{"formula": "intermetallic Mg2HfIn", "sg": "P4/mmm", "xc": "PET-OMat-S (machine-learned potential)", "shear modulus (Hill average) [GPa]": 44.26, "Young's modulus (Hill average) [GPa]": 108.3, "elastic constant C11 [GPa]": 111.1, "elastic constant C12 [GPa]": 60.19, "elastic constant C13 [GPa]": 37.58, "elastic constant C33 [GPa]": 100.5}
{"formula": "AlPSe3", "sg": "C2/m", "xc": "MACE-MPA-0+D3(BJ) (machine-learned potential)", "shear modulus (Hill average) [GPa]": 8.70, "Young's modulus (Hill average) [GPa]": 22.63, "Poisson's ratio (Hill average)": 0.300}